DFT results

Calculations on MnIr4 (110) in I4/m, No. 87 (4.2 Å film) with PBEsol+DMFT (remark: not the ground state) yield a calculated band gap of 0.00 eV.
Calculations on Mg2Ru2Sn in P4/mbm, No. 127 with HSE06 yield a calculated band gap of 0.00 eV.
With HSE06, we obtain for Ca2MgPt2 (100) in Immm, No. 71 (4.3 Å film) a calculated band gap of 0.00 eV.
With WC, we obtain for SrSiS3 in Pm-3m, No. 221 a calculated band gap of 0.00 eV.
Calculations on ZnAlNO (100) in Pca21, No. 29 (8.2 Å film) with PBEsol yield a calculated band gap of 1.82 eV.
Calculations on La3Cu (100) in Imm2, No. 44 (7.2 Å film) with HSE06 yield a calculated band gap of 0.00 eV.
Calculations on Rb2Pt4Se3S3 in P1, No. 1 with r2SCAN yield a calculated band gap of 1.18 eV.
Calculations on VZnGa2 (100) in I-4m2, No. 119 (5.4 Å film) with HSE06 yield a calculated band gap of 0.00 eV.
Calculations on IrNi2 in I4/mmm, No. 139 with r2SCAN+rVV10 yield a calculated band gap of 0.00 eV.
Calculations on Y2CuAl3 (11-20) in P3m1, No. 156 (4.4 Å film) with HSE06 yield a calculated band gap of 0.00 eV.
Calculations on SnGe3 in Imm2, No. 44 with HSE06 yield a calculated band gap of 0.00 eV.
Calculations on Mo2WZrS6Te2 in Cm with r2SCAN yield a calculated band gap of 0.00 eV.
Calculations on CdZn3S3Se in P1 with PBE0 yield a calculated band gap of 3.32 eV.
With HSE06+D3(BJ), we obtain for AlSe in Cm, No. 8 a calculated band gap of 1.88 eV.
Calculations on Zn3SSeTe in Imm2 with HSE06@PBE yield a calculated band gap of 1.99 eV.
With r2SCAN+SOC, we obtain for Ti2In3 in P4/m a calculated band gap of 0.00 eV.
With HSE06, we obtain for Zn4O3S (100) in I-42m, No. 121 (9.6 Å film) a calculated band gap of 1.13 eV.
Calculations on Zr3CoBi in P21/m with HSEsol yield a calculated band gap of 0.00 eV.
With r2SCAN, we obtain for Fe3Ni2 (100) in Pmna, No. 53 (4.0 Å film) a calculated band gap of 0.00 eV.
Calculations on Mn2SnF6 (11-20) in P-31m, No. 162 (11.1 Å film) with HSE06 yield a calculated band gap of 4.49 eV.
With WC, we obtain for the (11-20) surface of Mn2AuC in R-3m (7.2 Å film) a calculated band gap of 0.00 eV.
Calculations on MgLaRhSi2 (100) in I-4m2, No. 119 (6.2 Å film) with r2SCAN+SOC yield a calculated band gap of 0.00 eV.
Calculations on Ga2AsSb in Pmn21, No. 31 with HSE06 yield a calculated band gap of 0.61 eV. When GaAs0.5Sb0.5 (alloy, F-43m) is measured, the band gap is 0.81 eV.
Calculations on an isolated sheet of InGaSeTe in P3m1, No. 156 (3 layers) with HISS yield a calculated band gap of 0.96 eV.
With HSE12s, we obtain for Y2Rh2Zn (100) in C2/c, No. 15 (14.3 Å film) a calculated band gap of 0.00 eV.
Calculations on RuIr (001) in Pmma, No. 51 (14.1 Å film) with HSE06 yield a calculated band gap of 0.00 eV.
Calculations on Ti2RuFe2IrZnGa in I212121, No. 24 with OFR2 yield a calculated band gap of 0.00 eV.
Calculations on Au2AgZn4 in R-3m, No. 166 with HSE06 yield a calculated band gap of 0.00 eV.
Calculations on Cu5Ge (100) in Cmmm, No. 65 (3.6 Å film) with HISS yield a calculated band gap of 0.00 eV.
With HSE06, we obtain for the (10-11) surface of Pd3S2 in R32 (4.4 Å film) a calculated band gap of 0.00 eV.
Calculations on InSnSe3 in P-31m, No. 162 with rVV10 yield a calculated band gap of 0.00 eV.
With PBEsol, we obtain for PuPd2Si2 (100) in I4/mmm, No. 139 (6.1 Å film) (remark: not the ground state) a calculated band gap of 0.00 eV.